{"compound": "YVAs2", "space_group": "P4/mmm", "system": "+3% biaxial strain parallel to (001)", "method": "PBEsol", "DOS within ~0.4 eV of EF [states/eV per atom]": 0.818, "maximum spin magnetic moment on a single atom [μB]": 1.988, "strain energy per atom [meV per atom]": 24.28, "half-trace of the in-plane stress tensor (compression negative) [GPa]": 5.991}
{"compound": "Cd3MgCo2O6", "space_group": "P31m", "method": "r2SCAN+rVV10", "remark": "not the ground state", "DOS within ~0.4 eV of EF [states/eV per atom]": 0.352, "spin polarization near the Fermi level [%]": -95.62, "maximum spin magnetic moment on a single atom [μB]": 2.426}
{"compound": "MgGePb2N4", "space_group": "C2", "method": "PBEsol", "DOS within ~0.4 eV of EF [states/eV per atom]": 0.212}
{"compound": "VSn3S7Se", "space_group": "P3m1", "method": "rev-vdW-DF2", "DOS within ~0.4 eV of EF [states/eV per atom]": 0.305, "spin polarization near the Fermi level [%]": 68.67, "maximum spin magnetic moment on a single atom [μB]": 1.235}
{"compound": "Hf2ZrNbO8", "space_group": "Pmm2", "system": "+1% biaxial strain in the (001) plane", "method": "PBEsol", "remark": "doubtful: the average over energy may be far from the value at the Fermi level itself, and can even change the other way", "DOS within ~0.4 eV of EF [states/eV per atom]": 0.251}
{"compound": "RuCu9Al2", "space_group": "P-3m1", "method": "PBEsol", "DOS within ~0.4 eV of EF [states/eV per atom]": 0.476}
{"compound": "HfZr2TaSe8", "space_group": "P2/m", "system": "-1.2% uniaxial strain along [001]", "method": "PBE+D3(BJ)", "DOS within ~0.4 eV of EF [states/eV per atom]": 0.285, "strain energy per atom [meV per atom]": 0.627, "uniaxial stress (tension positive) [GPa]": -0.698}
{"compound": "Ru2Rh3CoAl6", "space_group": "Pmmm", "method": "PBEsol", "DOS within ~0.4 eV of EF [states/eV per atom]": 0.342}
{"compound": "WMo2ReS8", "space_group": "Pmm2", "system": "-0.75% uniaxial strain along [001]", "method": "GFN1-xTB (tight binding)", "remark": "doubtful: the average over energy may be far from the value at the Fermi level itself, and can even change the other way", "DOS within ~0.4 eV of EF [states/eV per atom]": 0.234}
{"compound": "HfV3O8", "space_group": "Pmmm", "system": "+4.5% biaxial strain parallel to (001)", "method": "PBEsol", "remark": "doubtful", "DOS within ~0.4 eV of EF [states/eV per atom]": 0.585, "spin polarization near the Fermi level [%]": 98.29, "strain energy per atom [meV per atom]": 66.45}
{"compound": "Ru4Pt2NiAl7", "space_group": "P4mm", "system": "uniaxial strain ε = -1.6% along [110]", "method": "r2SCAN", "DOS within ~0.4 eV of EF [states/eV per atom]": 0.416, "strain energy per atom [meV per atom]": 3.367, "uniaxial stress (tension positive) [GPa]": -5.073}
{"compound": "W3ReS8", "space_group": "P-6m2", "method": "PBE+D3(BJ)", "DOS within ~0.4 eV of EF [states/eV per atom]": 0.243, "spin polarization near the Fermi level [%]": 15.32}
{"compound": "TiTaNb5Ru7", "space_group": "Amm2", "system": "+2% uniaxial strain along [100]", "method": "PBE", "DOS within ~0.4 eV of EF [states/eV per atom]": 0.892, "uniaxial stress (tension positive) [GPa]": 4.684}
{"compound": "Be12Pt", "space_group": "I4/mmm", "system": "uniaxial strain ∥ [001]: +2.25%, transverse dimensions constant", "method": "PBE", "DOS within ~0.4 eV of EF [states/eV per atom]": 0.155, "strain energy per atom [meV per atom]": 3.948, "uniaxial stress (tension positive) [GPa]": 6.403}
{"compound": "MoReSe4", "space_group": "P-3m1", "method": "PBE", "DOS within ~0.4 eV of EF [states/eV per atom]": 0.466}
{"compound": "In6GaSb7", "space_group": "R3m", "method": "revPBE", "remark": "doubtful", "DOS within ~0.4 eV of EF [states/eV per atom]": 0.041}
{"compound": "MgTi11Si8", "space_group": "P4/m", "system": "-1.6% biaxial strain parallel to (001)", "method": "LDA", "DOS within ~0.4 eV of EF [states/eV per atom]": 0.748}
{"compound": "FeNiO2", "space_group": "C2/m", "method": "r2SCAN", "remark": "doubtful", "DOS within ~0.4 eV of EF [states/eV per atom]": 0.521}
{"compound": "Rh5B4", "space_group": "P63/mmc", "system": "under 20 GPa pressure", "method": "PBEsol", "DOS within ~0.4 eV of EF [states/eV per atom]": 0.300}
{"compound": "B6NP2As3", "space_group": "P3m1", "method": "LDA", "DOS within ~0.4 eV of EF [states/eV per atom]": 0.032}
{"compound": "CuSi4", "space_group": "Ccce", "method": "r2SCAN", "DOS within ~0.4 eV of EF [states/eV per atom]": 0.318}
{"compound": "CrTiNbN3", "space_group": "P3m1", "method": "r2SCAN", "remark": "doubtful", "DOS within ~0.4 eV of EF [states/eV per atom]": 0.789}
{"compound": "HfZrN2", "space_group": "P-6m2", "system": "P-6m2 configuration, 50% heteroatomic pairs", "method": "MS2", "remark": "doubtful: the k-mesh, or the interpolation on it, may be too coarse", "DOS within ~0.4 eV of EF [states/eV per atom]": 0.246}
{"compound": "TiNb5W2C4", "space_group": "Pm", "system": "uniaxial strain ∥ [001]: +1.6%, transverse dimensions constant", "method": "AM05", "DOS within ~0.4 eV of EF [states/eV per atom]": 0.434, "strain energy per atom [meV per atom]": 4.718, "uniaxial stress (tension positive) [GPa]": 7.158}
{"compound": "VSe2", "space_group": "P-3m1", "method": "PBE+D3(BJ)", "DOS within ~0.4 eV of EF [states/eV per atom]": 0.640, "maximum spin magnetic moment on a single atom [μB]": 0.338}
{"compound": "Y2Fe17C3", "space_group": "R-3m", "method": "r2SCAN", "DOS within ~0.4 eV of EF [states/eV per atom]": 0.539, "spin polarization near the Fermi level [%]": -5.20, "maximum spin magnetic moment on a single atom [μB]": 2.818}
{"compound": "HfTi2Ta3N6", "space_group": "Pmm2", "system": "uniaxial strain ∥ [001]: +1.5%, transverse dimensions constant", "method": "r2SCAN", "DOS within ~0.4 eV of EF [states/eV per atom]": 0.386, "strain energy per atom [meV per atom]": 3.624, "uniaxial stress (tension positive) [GPa]": 6.782}
{"compound": "TaNbW2S8", "space_group": "P1", "system": "-1% biaxial strain parallel to (100)", "method": "PBE+D3(BJ)", "remark": "doubtful: it relaxed to a cell whose proportions differ from the given one's by over 8%", "DOS within ~0.4 eV of EF [states/eV per atom]": 0.420, "strain energy per atom [meV per atom]": 3.126, "half-trace of the in-plane stress tensor (compression negative) [GPa]": -2.725}
{"compound": "Bi7AsSe4", "space_group": "P3m1", "system": "+1.5% shear strain between [1-100] and [0001]", "method": "PBE+D4", "DOS within ~0.4 eV of EF [states/eV per atom]": 0.377}
{"compound": "VNbSe4", "space_group": "P21/c", "system": "no spin", "method": "PBEsol", "DOS within ~0.4 eV of EF [states/eV per atom]": 0.795, "energy difference E − EFM (reference initialized as FM) [meV per V atom]": 78.72}
{"compound": "W2B", "space_group": "Pbcn", "system": "on the lattice of W2C", "method": "PBE", "DOS within ~0.4 eV of EF [states/eV per atom]": 0.404}
{"compound": "MnPd2Al", "space_group": "I4/mmm", "method": "PBEsol", "remark": "not the ground state", "DOS within ~0.4 eV of EF [states/eV per atom]": 0.539, "maximum spin magnetic moment on a single atom [μB]": 3.737, "measured": "MnPd2Al (phase not stated): ordered moment 4.4 μB (for Mn, disordered, neutron diffraction)"}